Computed values

At the r2SCAN meta-GGA level, Sm2ThS5 (Pnma) shows a bulk modulus of 77 GPa. At the r2SCAN meta-GGA level, monoclinic Ba3Ag3Sn8 (C2/m, #12) shows an electrons per atom (filled shells, Ba 5p) of 6.0, a band centre from the Fermi level (filled shells, Ba 5p) of -14.05 eV, an electrons per atom (filled shells, Ag 4d) of 9.8, a band centre from the Fermi level (filled shells, Ag 4d) of -4.94 eV, an electrons per atom (filled shells, Sn 5s) of 1.6 and a band centre from the Fermi level (filled shells, Sn 5s) of -7.14 eV.